First-principles data

AMSET without the carriers' screening of phonons (r2SCAN's bands fitted to HSE06's, with spin-orbit coupling) predicts that ordered Mg₀.₂₅Zn₀.₇₅Te [I-42m] (temperature: 300, bands: hse06, carriers: electrons, doping: 18) has a S (AMSET, n-type, 10¹⁸ cm⁻³, 300 K) of -237 μV/K, an AMSET power factor at 300 K and optimal electron doping of 3.3 μW/(cm K²), an AMSET-calculated best-axis power factor (PF) at 300 K, maximized over electron concentration of 3.4 μW/(cm K²), a best-to-worst-axis S²σ ratio at 300 K from AMSET, at the electron concentration that maximizes the best-axis S²σ of 1.1 and a maximum n-type thermoelectric figure of merit at 300 K for an assumed κL of 0.09.